Simulation summary

## reaction H2* → 2 H* on Sc/Si-terminated ScSi(010) (axes c < a < b)
r2SCAN+rVV10//rev-vdW-DF2 results
remark: not checked against measurements
reaction energy for separately adsorbed reactants and products: -0.62 eV

## gaseous Mn(CO)4
r2SCAN-D4//PBE0-D3(BJ) results
remark: a ground state's spin is unsure
energy of the quartet relative to the doublet: 30.8 kJ/mol